r2SCAN+rVV10 run on B1 Cl1 O3 Si1 (Cc), orbitals: B Cl O Si finished: proportion of chlorine p states at the bottom of the conduction band of a free-standing single layer = 2 %, proportion of oxygen s states at the bottom of the conduction band of a free-standing single layer = 10 %, proportion of oxygen p states at the bottom of the conduction band of a free-standing single layer = 1 %, proportion of silicon s states at the bottom of the conduction band of a free-standing single layer = 17 %, proportion of silicon p states at the bottom of the conduction band of a free-standing single layer = 0.0 %